* 4H-carborundum (#186), N_C–H_i center, at a cubic (k) C lattice site, total spin moment 1 μB in the +1 charge state and 0 μB in the 0 charge state: HISS (remark: one charge is never the lowest (negative U); such barriers missed their lab check, and real ones can be far lower) classical barrier for electron capture at charge state +1 (configuration-coordinate diagram) 1.30 eV, Marcus barrier for conduction-band electron capture by the +1 charge state 1.16 eV, classical thermal barrier for hole capture from the 1D configuration-coordinate model, starting charge state 0 0.01 eV, Marcus barrier for hole capture in charge state 0 0.01 eV
* Ge–H bond oxidation in GeH2(GeH3)-H (germanium cluster model) by aqueous H2O2, 3 additional explicit water molecules, 1 M etchant, single-step oxidation: ωB97M-V/C-PCM//B3LYP-D4 (remark: this method missed its lab check; B3LYP-D4 and ωB97M-V disagree, so the saddle may be misplaced; probably too high, as this functional overestimates saddles with a long O-O bond; ωB97M-V's barriers for Ge and SiGe are far above those from measured etch rates) activation free energy at 25 °C (largest rise from the reactants or any earlier minimum) 180.4 kJ/mol, log10 of the Eyring rate constant per bond (s⁻¹) at 25 °C and 1 M etchant -18.8
* YNi2Al3 (P6/mmm): DFT-r2SCAN lattice parameter a 8.978 angstrom, cell length c 4.045 angstrom; vs expt.: a = 9.02, c = 4.07 Å (HoNi2.6Ga2.4 type)
* aluminum(III) oxide (Al2O3), Al primary knock-on atom (PKA), α-Al2O3 structure type, 6 coordinating O atoms, supercell of 190 atoms at 0 K, launched along [1 -0.1 -0.9 0.02] with 88.7 eV of kinetic energy, 42° from the vector to a coordinating atom, Al atom 2.8 Å ahead lying 0.5 Å off the recoil line, individual trajectory: DFT-r2SCAN (remark: not checked against measurements) excess energy of the relaxed damaged cell over the undamaged cell 7.36 eV